When As₂₇Ga₂₆Re (F4̄3m) is calculated with r2SCAN with spin-orbit coupling, the VB-edge spin splitting Δ_v from r2SCAN is 9 meV, the r2SCAN k-linear spin-splitting coefficient at the VBM is 0.29 eV Å, the relative weight of the Rashba component in the r2SCAN valence-band-edge spin texture is 0.00 %, the uniaxial share of the spin texture around the valence band maximum, calculated with r2SCAN is 50 % and the overall uniaxial spin fraction at the valence band maximum in r²SCAN is 33 %.
When Hg₂INaO₂ (P6₂22) is calculated with r2SCAN with spin-orbit coupling, the VB-edge spin splitting Δ_v from r2SCAN is 5 meV, the valence-band-edge Rashba constant calculated with r²SCAN is 0.15 eV Å, the uniaxial share of the spin texture around the valence band maximum, calculated with r2SCAN is 78 %, the overall uniaxial spin fraction at the valence band maximum in r²SCAN is 69 % and the spin splitting at the bottom of the conduction band with the r2SCAN meta-GGA is 0.000 meV.